Computed values

- orthorhombic SnSr$_{3}$S in Pnma, no. 62: r2SCAN mass density 3.86 g/cm³, E$_{hull}$ (compound itself excluded from the hull) 49 meV/atom, energy of cohesion 3.71 eV/atom